DFT (PBEsol) run on Ba₄Mg₄AsP₃O₂ [Amm2, no. 38], (010) biaxial strain, ε = -4.5% (remark: doubtful: two programs disagree under PBEsol) finished: strain energy per atom = 41.63 meV atom⁻¹
PET-OMat-S (machine-learned potential) run on Bi₄SnS₄ [C2/m, no. 12] finished: lowest zone-centre optic mode frequency (negative when imaginary) = -48.03 cm-1
r2SCAN meta-GGA run on Ba₃Ge₄ [Immm, no. 71] finished: lattice parameter a = 4.290 Å, lattice parameter b = 5.076 Å, length of lattice vector c = 19.66 Å, ρ_calc = 5.450 g/cm³, average nearest-neighbor distance = 2.955 Å
PET-OMat-S (machine-learned potential) run on Sc4Pd2AgIn [R-3m], -0.5% biaxial strain in the (11-20) plane finished: strain energy per atom = 0.394 meV atom⁻¹, average in-plane stress (σxx + σyy)/2 (tensile > 0) = -0.633 GPa
r²SCAN+D3(BJ) run on Ti₂Re₂S₇Te [Pm, no. 6], at the lattice parameters of W₂Re₂S₇Te finished: density of states N(E) averaged over approximately EF ± 0.4 eV = 0.313 states/eV per atom, arithmetic mean of the Voigt and Reuss shear moduli = 31.86 GPa, E_VRH = 79.76 GPa, Poisson's ratio νH in the Hill approximation = 0.252
r²SCAN+D3(BJ) run on C₆H₁₂N₂O₈ [P1̄, no. 2], at 4 GPa (remark: doubtful) finished: electron band mass = 4.13 m₀
HSE06+D3 run on ZrTi₃Se₁₂ [Cm, no. 8], -0.5% uniaxial strain parallel to [100] finished: lattice parameter a = 10.55 Å, lattice parameter b = 7.182 Å, length of lattice vector c = 10.21 Å, ρ_calc = 5.529 g/cm³, average nearest-neighbor distance = 2.456 Å, shortest bond length from Zr to its first coordination sphere = 2.678 Å
HSE06 hybrid DFT run on V₆WFe [Amm2, no. 38], (001) biaxial strain, ε = +1% finished: density of states N(E) averaged over approximately EF ± 0.2 eV = 0.722 states/eV per atom, strain energy per atom = 2.426 meV atom⁻¹, average in-plane stress (σxx + σyy)/2 (tensile > 0) = 2.827 GPa
PBE0 run on GeSi₅ [C222, no. 21], +3% biaxial strain in (001), no Poisson relaxation finished: calculated smallest valence-to-conduction band gap at the same k-point = 1.641 eV
r2SCAN meta-GGA run on CoNiSi₂ [P2₁/m, no. 11] finished: ΔEf = -0.38 eV per atom
SOGGA run on Co4PdNi [Amm2] finished: density of states N(E) averaged over approximately EF ± 0.2 eV = 0.922 states/eV per atom, spin polarization near EF = -67.83 %, largest single-site spin moment (m_max) = 1.754 Bohr magnetons
r2SCAN meta-GGA run on CdLa₂MnO₆ [R3, no. 146], R3 ordering, 57% unlike pairs finished: net magnetization = 0.30 μB per atom
HSE12s run on EuCu₂Al [R3̄m, no. 166] finished: density of states N(E) averaged over approximately EF ± 0.2 eV = 0.374 states/eV per atom, spin polarization near EF = -9.22 %, largest single-site spin moment (m_max) = 7.014 Bohr magnetons
SevenNet-0 (machine-learned potential) run on Zn₆TiO₈ [Fm3̄m, no. 225] finished: ΔEf = -1.65 eV per atom
rVV10 run on SiSn [P3m1] finished: mh* (harmonic average over directions) = 0.085 m₀
DD-PBE0 run on HfZr₂GeO₈ [Cmmm, no. 65] finished: calculated smallest valence-to-conduction band gap at the same k-point = 4.265 eV
rev-vdW-DF2 run on Mo₃VSe₈ [Imm2, no. 44] finished: V/N = 20.3 A^3/atom
rSCAN run on CsHfBr₃ [P6₃/mmc, no. 194] finished: density of states N(E) averaged over approximately EF ± 0.2 eV = 0.470 states/eV per atom
r²SCAN+D3(BJ) run on WMo₂S₂Te₄ [P3m1, no. 156], +2% uniaxial strain parallel to [112̄0] finished: lattice parameter a = 3.398 Å, length of lattice vector c = 20.97 Å, ρ_calc = 7.435 g/cm³, average nearest-neighbor distance = 2.612 Å, shortest bond length from W to its first coordination sphere = 2.455 Å, maximum first-shell bond length around tungsten = 2.479 Å
r2SCAN meta-GGA run on Ba3CaTe2Se2 [Ima2] finished: calculated electronic band gap = 2.00 eV
DFT (PBEsol) run on SrZnF4 [I41/a], +1.5% biaxial strain in the (100) plane, other dimensions held finished: calculated smallest valence-to-conduction band gap at the same k-point = 4.999 eV
AK13 run on Nb₂O₅ [P1̄, no. 2], at 16 GPa finished: mh* (harmonic average over directions) = 1.266 m₀
r2SCAN meta-GGA run on Ag₂Cu₂Al [Imm2, no. 44], -3% uniaxial strain parallel to [100] finished: maximum first-shell bond length around aluminum = 2.952 Å, mean ε_trans = 1.493 %
rVV10 run on Nb₃TeSe₅ [Cm, no. 8] finished: density of states N(E) averaged over approximately EF ± 0.2 eV = 0.428 states/eV per atom